Relaxed structures from a DFT study of Sn on Al's site at the threading mixed (a+c) dislocation in AlN (P63mc)

They can include metastable forms and reference structures, such as a clean host or a free molecule. Learned potentials proposed many of the starting structures, and made any amorphous part.

The defect in the dipole's cell (Al335N336Sn, charge +1), relaxed in r2SCAN:
672
Lattice="18.421 -18.8895 1.8583 18.7425 18.8895 -2.6399 0 0 9.9566" pbc="T T T"
N 22.89 11.657 -1.552
N 16.703 11.745 -1.471
Al 27.481 7.238 -1.415
N 19.828 11.699 -1.429
Al 25.933 9.857 -1.276
N 21.557 14.377 -1.283
N 15.315 14.508 -1.339
N 18.473 14.42 -1.243
Al 24.43 7.211 -1.084
Al 13.496 9.93 -1.148
Al 26.063 4.583 -1.045
Al 15.111 7.198 -0.999
Al 22.872 9.873 -1.005
Al 24.459 12.522 -1.026
N 20.39 17.099 -0.974
N 17.309 17.158 -0.957
Al 18.258 7.212 -0.885
Al 21.364 7.202 -0.913
Al 16.655 9.916 -0.941
Al 19.786 9.894 -0.894
Al 15.143 12.65 -0.922
Al 27.895 2.035 -0.756
Al 16.834 4.512 -0.797
Al 19.956 4.517 -0.768
Al 23.033 4.521 -0.841
Al 18.303 12.598 -0.792
Al 21.406 12.57 -0.826
Al 24.846 1.853 -0.666
Al 34.506 1.001 -0.633
Al 31.415 1.248 -0.647
Al 18.681 1.817 -0.576
Al 21.767 1.819 -0.598
Al 16.982 15.341 -0.586
Al 20.078 15.286 -0.574
Al 29.574 -0.478 -0.493
Al 23.581 -0.875 -0.372
Al 26.654 -0.797 -0.371
N 31.864 4.674 -0.316
Al 18.914 18.015 -0.268
Al 25.433 -3.557 -0.096
Al 9.442 0.449 -0.072
Al 33.411 3.711 -0.094
N 30.32 -4.286 0.039
N 7.097 4.413 -0.014
Al 6.554 0.776 0.054
Al 3.499 0.868 0.063
Al 27.179 -6.249 0.192
Al 13.178 -3.686 0.231
Al 28.59 -3.438 0.181
N 28.967 4.652 0.319
N 8.835 7.098 0.304
Al 5.432 3.536 0.388
N 10.375 4.268 0.479
N 27.431 7.254 0.464
N 10.404 9.912 0.457
Al 30.343 -6.159 0.569
N 8.715 -4.669 0.626
Al 8.621 3.429 0.602
N 25.892 9.883 0.608
Al 11.765 -6.375 0.702
Al 30.538 3.902 0.717
Al 7.194 6.203 0.702
N 11.965 7.115 0.654
N 7.168 -7.276 0.784
N 26.048 4.56 0.835
N 24.409 7.212 0.802
N 13.52 9.942 0.766
N 32.653 -1.568 0.944
Al 29.009 6.411 0.879
N 15.126 7.191 0.913
N 22.846 9.889 0.887
N 24.408 12.561 0.861
Al 10.253 -9.021 0.969
Al 10.27 -3.879 0.991
N 13.679 4.409 0.964
Al 10.362 6.118 1.043
N 18.267 7.208 1.018
N 21.362 7.2 0.983
Al 27.466 9.011 1.034
N 16.662 9.925 0.966
N 19.776 9.905 1.005
N 15.159 12.673 0.983
N 27.946 1.958 1.126
N 16.855 4.493 1.11
N 19.973 4.504 1.132
N 23.042 4.507 1.052
N 18.285 12.621 1.11
N 21.37 12.597 1.07
Al 8.741 -6.417 1.196
N 5.818 -4.577 1.161
Al 32.31 -3.373 1.176
N 31.445 1.367 1.246
N 24.875 1.823 1.233
Al 11.936 8.965 1.197
N 34.511 1.041 1.27
N 12.503 1.608 1.329
N 15.608 1.76 1.315
N 18.704 1.798 1.326
N 21.793 1.8 1.303
Al 25.976 6.35 1.305
N 20.019 15.321 1.325
N 16.918 15.36 1.313
N 29.553 -0.524 1.375
Al 27.613 3.749 1.391
Al 13.556 6.252 1.419
Al 24.405 8.986 1.366
Al 13.527 11.771 1.359
N 7.793 -1.971 1.495
N 20.525 -0.909 1.537
N 23.606 -0.9 1.527
N 26.668 -0.835 1.522
Al 12.163 3.434 1.541
Al 22.925 6.306 1.543
Al 15.078 9.015 1.461
Al 22.909 11.652 1.537
N 4.725 -1.837 1.602
N 11.321 -1.334 1.631
N 14.354 -0.999 1.634
N 17.44 -0.921 1.57
Al 34.286 -0.781 1.625
Al 24.611 3.635 1.644
Al 16.715 6.31 1.598
Al 19.838 6.309 1.635
Al 18.222 9.009 1.583
Al 21.331 8.988 1.552
Al 16.699 11.72 1.601
N 18.859 18.052 1.629
N 22.324 -14.388 1.711
N 19.208 -14.337 1.727
Al 7.382 -3.752 1.723
N 22.341 -3.618 1.739
Al 15.322 3.578 1.718
Al 19.83 11.684 1.651
Al 15.285 14.45 1.709
N 19.242 -3.616 1.756
N 25.469 -3.59 1.807
Al 31.311 -0.497 1.779
N 9.414 0.482 1.79
Al 18.451 3.611 1.777
Al 21.547 3.61 1.755
N 33.385 3.785 1.775
Al 18.454 14.39 1.828
Al 21.546 14.355 1.8
Al 18.848 -17.974 1.949
N 16.15 -14.271 1.884
N 20.932 -11.686 1.872
N 24.08 -11.736 1.932
N 22.548 -9.02 1.937
N 20.938 -6.318 1.878
N 24.063 -6.32 1.92
N 16.173 -3.637 1.863
N 6.561 0.816 1.943
Al 23.374 0.92 1.945
Al 26.479 1.005 1.888
Al 29.599 1.43 1.936
N 17.833 -11.646 1.97
N 19.428 -8.993 1.958
N 17.841 -6.311 1.96
Al 4.395 -3.645 1.978
Al 14.129 0.83 2.01
N 3.514 0.896 1.961
Al 17.198 0.895 1.992
Al 20.283 0.905 1.978
Al 33.049 2.005 2.038
N 16.34 -8.983 2.127
N 25.693 -9.027 2.059
N 27.211 -6.261 2.099
N 13.152 -3.762 2.097
N 28.644 -3.463 2.061
Al 17.294 17.124 2.117
Al 20.369 17.073 2.102
Al 20.734 -15.295 2.214
N 14.764 -11.611 2.24
N 14.776 -6.344 2.181
Al 19.016 -1.804 2.211
Al 22.098 -1.799 2.189
Al 25.188 -1.757 2.206
Al 28.287 -1.603 2.228
Al 11.174 0.518 2.176
Al 17.666 -15.251 2.296
Al 15.947 -1.828 2.282
Al 9.489 -1.494 2.332
Al 6.346 -1.02 2.277
Al 3.247 -0.924 2.335
N 5.453 3.572 2.295
Al 22.473 -12.618 2.425
N 13.264 -8.976 2.442
Al 20.809 -4.508 2.38
Al 23.922 -4.498 2.406
Al 12.9 -1.972 2.393
Al 19.373 -12.579 2.45
Al 20.98 -9.903 2.512
Al 19.402 -7.201 2.525
Al 22.501 -7.213 2.497
N 30.402 -6.141 2.481
Al 17.738 -4.509 2.453
N 8.638 3.436 2.494
N 30.405 3.693 2.483
Al 16.316 -12.534 2.638
Al 17.898 -9.879 2.616
Al 24.101 -9.933 2.558
Al 25.637 -7.2 2.604
N 11.713 -6.345 2.581
Al 27.083 -4.418 2.56
Al 8.195 1.59 2.65
N 7.221 6.222 2.611
N 11.722 -11.599 2.659
Al 16.342 -7.205 2.689
Al 14.717 -4.554 2.65
Al 5.114 1.742 2.656
Al 2.035 1.804 2.661
Al 27.239 -9.955 2.751
N 10.143 -3.661 2.762
Al 31.954 4.602 2.799
N 28.954 6.362 2.759
Al 14.837 -9.856 2.874
N 10.202 -8.997 2.85
Al 28.781 -7.135 2.861
N 27.42 8.982 2.917
Al 13.292 -12.481 3.029
Al 13.294 -7.21 3.005
N 32.172 -3.44 3.029
Al 7.099 4.371 3.048
N 10.417 6.122 2.966
N 8.685 -6.363 3.074
Al 11.702 -4.556 3.097
Al 30.415 -4.309 3.085
N 11.97 8.957 3.115
N 25.925 6.313 3.191
Al 11.785 -9.853 3.258
N 27.519 3.67 3.256
N 13.583 6.24 3.329
N 24.367 8.968 3.255
N 13.547 11.786 3.272
Al 10.26 -7.249 3.443
N 12.142 3.447 3.433
Al 29.081 4.623 3.435
N 22.886 6.281 3.438
Al 8.802 7.078 3.364
N 15.094 9.017 3.372
N 21.31 8.983 3.448
N 22.891 11.657 3.426
N 34.234 -0.759 3.511
N 24.549 3.592 3.535
N 16.71 6.299 3.503
N 19.813 6.294 3.535
N 18.218 9.011 3.486
Al 10.366 9.888 3.517
N 16.706 11.743 3.511
N 19.83 11.697 3.55
N 7.28 -3.666 3.589
N 31.291 -0.53 3.649
N 15.3 3.559 3.625
Al 10.417 4.289 3.563
Al 27.481 7.239 3.563
N 15.345 14.502 3.626
Al 8.834 -4.627 3.743
N 18.417 3.586 3.681
N 21.501 3.579 3.654
Al 11.946 7.116 3.714
Al 25.933 9.857 3.702
N 18.483 14.417 3.732
N 21.56 14.376 3.694
N 23.327 0.881 3.846
N 26.432 0.957 3.791
N 29.547 1.339 3.827
Al 13.497 9.931 3.825
N 18.859 -17.946 3.85
Al 7.216 -7.257 3.882
N 4.323 -3.599 3.869
N 14.102 0.796 3.905
N 17.163 0.862 3.891
N 20.241 0.871 3.879
N 33.031 2.05 3.919
Al 26.062 4.584 3.933
Al 24.43 7.211 3.894
Al 32.642 -1.633 3.989
Al 13.655 4.447 4.025
Al 15.111 7.197 3.978
Al 16.655 9.915 4.036
Al 22.872 9.873 3.973
Al 24.459 12.522 3.952
Al 15.142 12.647 4.048
N 20.392 17.099 4.004
N 17.313 17.158 4.022
N 20.748 -15.268 4.116
N 18.977 -1.838 4.11
N 22.062 -1.833 4.09
N 25.158 -1.796 4.108
N 28.245 -1.666 4.119
N 11.154 0.55 4.051
Al 23.032 4.522 4.137
Al 18.258 7.211 4.093
Al 21.364 7.202 4.066
Al 19.786 9.893 4.084
N 17.668 -15.222 4.191
N 15.907 -1.866 4.178
N 9.429 -1.385 4.234
N 6.285 -0.965 4.179
N 3.187 -0.879 4.235
Al 27.892 2.038 4.221
Al 16.834 4.511 4.181
Al 19.956 4.517 4.21
Al 18.306 12.597 4.185
Al 21.407 12.569 4.152
N 19.371 -12.56 4.346
N 22.484 -12.595 4.327
Al 5.833 -4.599 4.259
N 17.696 -4.537 4.347
N 20.78 -4.53 4.28
N 23.904 -4.519 4.312
N 12.881 -2.027 4.271
Al 34.5 0.994 4.341
Al 31.415 1.248 4.327
Al 24.843 1.856 4.311
N 20.975 -9.895 4.412
N 19.378 -7.209 4.421
N 22.494 -7.22 4.401
Al 12.504 1.671 4.399
Al 15.591 1.789 4.389
Al 18.68 1.817 4.402
Al 21.766 1.82 4.38
Al 17.002 15.339 4.391
Al 20.084 15.285 4.403
N 16.298 -12.512 4.524
N 17.876 -9.872 4.508
N 24.112 -9.926 4.465
N 25.648 -7.21 4.517
N 14.656 -4.59 4.534
N 27.069 -4.448 4.467
Al 29.571 -0.472 4.489
N 8.143 1.655 4.54
Al 17.382 -17.03 4.578
N 16.299 -7.219 4.578
Al 7.741 -2.045 4.594
Al 17.421 -0.897 4.647
Al 20.499 -0.89 4.614
Al 23.577 -0.875 4.604
Al 26.64 -0.786 4.603
N 1.987 1.845 4.559
N 5.071 1.789 4.555
N 27.266 -9.965 4.667
Al 4.697 -1.869 4.68
Al 11.292 -1.215 4.726
Al 14.339 -0.957 4.71
N 31.868 4.676 4.663
Al 18.918 18.016 4.709
Al 19.247 -14.369 4.809
Al 22.346 -14.417 4.786
N 14.797 -9.865 4.76
N 28.804 -7.163 4.773
Al 19.225 -3.598 4.835
Al 22.311 -3.599 4.813
N 13.245 -12.508 4.907
N 13.237 -7.238 4.889
Al 16.171 -3.611 4.948
Al 25.422 -3.559 4.875
Al 9.441 0.449 4.906
Al 33.412 3.71 4.884
Al 16.211 -14.307 4.976
Al 24.073 -11.751 5.001
Al 20.945 -11.699 4.951
Al 19.438 -8.99 5.04
Al 22.54 -9.019 5.011
Al 17.845 -6.298 5.044
Al 20.926 -6.306 4.956
Al 24.037 -6.307 4.992
N 11.618 -4.636 4.965
N 30.274 -4.335 4.96
Al 28.581 -3.437 5.021
Al 6.553 0.776 5.032
Al 3.498 0.868 5.041
N 7.096 4.412 4.964
Al 17.868 -11.658 5.057
N 11.738 -9.879 5.139
Al 25.668 -9.033 5.125
Al 16.367 -8.98 5.216
Al 27.172 -6.251 5.162
Al 13.177 -3.686 5.209
Al 14.819 -11.632 5.334
N 10.202 -7.281 5.323
Al 14.797 -6.323 5.275
N 28.967 4.655 5.297
N 8.833 7.093 5.282
Al 5.431 3.535 5.367
N 27.431 7.255 5.443
N 10.396 9.897 5.435
Al 13.308 -8.986 5.537
Al 30.33 -6.181 5.464
N 10.374 4.267 5.457
N 8.715 -4.669 5.604
Al 8.621 3.428 5.58
N 11.965 7.111 5.632
N 25.892 9.883 5.586
Al 11.765 -6.375 5.681
Al 30.539 3.906 5.689
Al 7.192 6.201 5.68
N 13.521 9.935 5.745
Al 11.783 -11.624 5.758
N 7.168 -7.276 5.762
N 26.047 4.561 5.813
N 24.409 7.212 5.781
N 24.407 12.561 5.84
Al 10.253 -9.021 5.948
N 32.663 -1.544 5.897
N 13.679 4.408 5.942
Al 29.009 6.413 5.857
N 15.126 7.188 5.892
N 16.661 9.924 5.944
N 22.846 9.889 5.865
Al 10.27 -3.878 5.97
N 23.041 4.508 6.03
Al 10.361 6.115 6.021
N 18.267 7.208 5.996
N 21.361 7.201 5.961
Al 27.466 9.012 6.012
N 19.775 9.905 5.983
N 21.369 12.598 6.049
N 15.149 12.677 5.962
N 5.819 -4.577 6.139
Al 32.411 -3.336 6.139
N 27.947 1.96 6.104
N 16.855 4.492 6.089
N 19.973 4.504 6.11
N 18.284 12.622 6.088
Al 8.742 -6.417 6.174
N 34.514 1.045 6.246
N 31.449 1.37 6.223
N 24.872 1.827 6.211
Al 11.934 8.958 6.175
N 12.503 1.607 6.307
N 15.608 1.759 6.293
N 18.703 1.798 6.304
N 21.791 1.801 6.281
Al 25.976 6.35 6.283
Al 24.405 8.987 6.345
Al 13.533 11.749 6.349
N 20.023 15.321 6.303
N 16.93 15.36 6.294
N 29.559 -0.519 6.358
Al 27.614 3.752 6.368
Al 13.556 6.25 6.397
Al 15.08 9.01 6.44
N 17.333 -16.993 6.473
N 7.794 -1.971 6.473
N 17.439 -0.921 6.548
N 20.522 -0.909 6.515
N 23.6 -0.898 6.504
N 26.649 -0.82 6.496
Al 12.162 3.433 6.52
Al 22.924 6.307 6.522
Al 21.33 8.989 6.53
Al 22.909 11.652 6.515
N 4.726 -1.837 6.58
N 11.32 -1.334 6.609
N 14.353 -0.999 6.612
Al 34.293 -0.774 6.6
Al 24.61 3.637 6.623
Al 16.715 6.309 6.577
Al 19.837 6.309 6.613
Al 18.222 9.009 6.561
Al 16.698 11.718 6.577
Al 19.83 11.684 6.629
N 18.864 18.054 6.606
N 22.324 -14.388 6.69
N 19.207 -14.338 6.705
Al 7.382 -3.752 6.701
N 19.241 -3.616 6.735
N 22.335 -3.617 6.717
Al 15.322 3.578 6.697
Al 21.547 3.611 6.734
Al 15.321 14.44 6.714
N 16.173 -3.637 6.841
N 25.451 -3.584 6.785
Al 31.32 -0.488 6.754
N 9.414 0.482 6.768
Al 18.45 3.61 6.756
N 33.385 3.785 6.754
Al 18.463 14.389 6.811
Al 21.548 14.354 6.779
Al 18.846 -17.975 6.927
N 16.15 -14.271 6.861
N 20.931 -11.686 6.851
N 24.079 -11.737 6.91
N 17.833 -11.646 6.948
N 19.428 -8.993 6.937
N 22.548 -9.02 6.915
N 17.841 -6.311 6.939
N 20.937 -6.317 6.857
N 24.06 -6.318 6.898
N 28.543 -3.422 6.931
N 6.562 0.817 6.922
N 3.515 0.896 6.939
Al 23.372 0.922 6.923
Al 26.475 1.018 6.868
Al 29.608 1.448 6.918
N 25.692 -9.028 7.037
Al 4.397 -3.645 6.955
Al 14.129 0.83 6.988
Al 17.198 0.894 6.971
Al 20.282 0.905 6.957
Al 33.052 2.006 7.017
N 16.34 -8.982 7.105
N 27.207 -6.256 7.079
N 13.151 -3.762 7.075
Al 17.304 17.127 7.098
Al 20.373 17.073 7.081
Al 20.733 -15.295 7.192
N 14.765 -11.61 7.218
N 14.776 -6.344 7.159
Al 19.015 -1.804 7.19
Al 22.095 -1.798 7.168
Al 25.178 -1.751 7.186
Al 28.258 -1.562 7.182
Al 11.174 0.518 7.154
Al 17.665 -15.253 7.273
Al 15.947 -1.828 7.261
Al 9.489 -1.494 7.31
Al 6.346 -1.019 7.255
Al 3.248 -0.924 7.313
N 5.454 3.572 7.274
Al 19.373 -12.579 7.428
Al 22.472 -12.618 7.403
N 13.264 -8.975 7.42
N 30.389 -6.24 7.394
Al 17.737 -4.509 7.432
Al 20.806 -4.508 7.359
Al 23.911 -4.497 7.385
Al 12.9 -1.972 7.371
Al 20.98 -9.903 7.491
Al 24.099 -9.934 7.536
Al 19.401 -7.201 7.503
Al 22.499 -7.213 7.476
Al 27.035 -4.418 7.533
N 8.637 3.437 7.472
N 30.403 3.686 7.456
Al 16.317 -12.534 7.616
N 11.722 -11.598 7.638
Al 17.898 -9.879 7.595
Al 25.631 -7.202 7.581
N 11.713 -6.345 7.559
Al 14.717 -4.554 7.629
Al 8.195 1.591 7.628
Al 5.115 1.742 7.634
Al 2.036 1.804 7.639
N 7.222 6.224 7.59
Al 27.233 -9.963 7.731
Al 16.342 -7.205 7.668
N 10.143 -3.661 7.741
N 28.955 6.36 7.737
N 10.202 -8.997 7.828
Al 28.757 -7.167 7.841
Al 31.952 4.598 7.776
Al 14.837 -9.855 7.852
Sn 30.31 -4.22 7.922
N 10.417 6.123 7.944
N 27.421 8.981 7.896
Al 13.293 -12.48 8.008
Al 13.294 -7.21 7.983
N 32.276 -3.373 7.991
Al 7.1 4.372 8.027
N 8.685 -6.363 8.053
Al 11.702 -4.556 8.075
N 11.971 8.959 8.092
Al 11.785 -9.853 8.236
N 27.519 3.668 8.234
N 25.926 6.312 8.17
N 24.367 8.968 8.233
N 13.583 6.241 8.308
Al 8.804 7.081 8.344
N 13.538 11.794 8.261
Al 10.26 -7.249 8.422
N 12.142 3.447 8.411
Al 29.082 4.621 8.415
N 22.886 6.281 8.416
N 15.093 9.019 8.35
N 21.31 8.983 8.426
N 34.248 -0.75 8.492
N 24.55 3.591 8.514
Al 10.417 4.29 8.542
N 16.71 6.299 8.482
N 19.813 6.294 8.513
N 18.217 9.012 8.464
Al 10.373 9.897 8.501
N 7.28 -3.666 8.567
N 31.3 -0.534 8.628
N 15.3 3.559 8.603
N 21.502 3.579 8.632
Al 8.834 -4.627 8.722
N 18.418 3.586 8.659
Al 11.946 7.117 8.693
N 18.86 -17.945 8.828
N 4.324 -3.599 8.847
N 23.33 0.88 8.825
N 26.437 0.952 8.772
N 29.55 1.336 8.806
Al 7.216 -7.257 8.86
N 14.102 0.796 8.883
N 17.164 0.862 8.87
N 20.242 0.871 8.858
N 33.032 2.049 8.898
Al 32.67 -1.602 9.005
N 11.155 0.55 9.029
Al 13.655 4.448 9.004
N 20.748 -15.268 9.095
N 18.978 -1.838 9.089
N 22.066 -1.833 9.07
N 25.164 -1.797 9.087
N 28.262 -1.688 9.083
N 17.668 -15.221 9.168
Al 5.834 -4.599 9.237
N 12.881 -2.027 9.25
N 15.907 -1.866 9.157
N 9.43 -1.385 9.212
N 6.285 -0.965 9.158
N 3.189 -0.878 9.213
N 19.371 -12.559 9.325
N 22.485 -12.594 9.306
N 17.697 -4.537 9.325
N 20.783 -4.53 9.259
N 23.914 -4.518 9.292
N 20.976 -9.894 9.39
N 24.114 -9.924 9.443
N 19.379 -7.209 9.399
N 22.496 -7.218 9.379
N 27.106 -4.438 9.449
Al 12.504 1.672 9.378
Al 15.591 1.789 9.367
N 16.298 -12.512 9.502
N 17.877 -9.872 9.487
N 25.654 -7.206 9.494
N 14.656 -4.59 9.513
N 8.143 1.656 9.519
N 1.989 1.845 9.537
N 5.072 1.789 9.533
Al 17.384 -17.028 9.555
N 27.269 -9.959 9.647
N 16.3 -7.219 9.557
Al 7.742 -2.045 9.573
Al 17.422 -0.897 9.626
Al 20.501 -0.89 9.593
N 14.797 -9.865 9.738
Al 4.699 -1.869 9.659
Al 11.292 -1.215 9.705
Al 14.34 -0.957 9.688
Al 19.247 -14.368 9.788
Al 22.346 -14.416 9.764
N 28.824 -7.141 9.758
Al 19.227 -3.598 9.814
Al 22.316 -3.599 9.793
N 13.243 -12.51 9.886
Al 20.946 -11.698 9.929
N 13.237 -7.238 9.867
Al 20.927 -6.305 9.934
N 11.618 -4.636 9.943
Al 16.172 -3.611 9.926
Al 16.212 -14.306 9.955
Al 17.868 -11.658 10.035
Al 24.073 -11.75 9.979
Al 19.438 -8.99 10.018
Al 22.54 -9.018 9.989
Al 17.845 -6.298 10.022
Al 24.04 -6.306 9.972
N 11.738 -9.88 10.118
Al 25.67 -9.03 10.106
Al 16.366 -8.98 10.194
Al 14.818 -11.633 10.312
N 10.202 -7.281 10.301
Al 14.797 -6.324 10.253
Al 13.308 -8.986 10.515
Al 11.782 -11.625 10.737
N 17.337 -16.99 11.452
